Calculated properties

Crystal  Symmetry  Theory  Result
CsRb3Mg2Pb2  Pm  DFT-r2SCAN  field gradient Vzz (Cs) -4.53 ×10²¹ V/m²; field gradient's asymmetry (Cs) 0.11; quadrupole coupling size (Cs) 0.375 MHz; highest NQR line (Cs) 0.080 MHz; field gradient Vzz (Mg) -3.69 ×10²¹ V/m²; field gradient's asymmetry (Mg) 0.13
Ge2Te2S  Cmc21  r2SCAN+rVV10  unscreened plasma energy of free electrons 3.10 eV; least unscreened plasma energy over polarisations 1.85 eV; lowest plasmon 18.02 eV; sunlight absorbed by an opaque piece 48 %; daylight through a 10 nm film 28 %; width of hyperbolic range 0.00 eV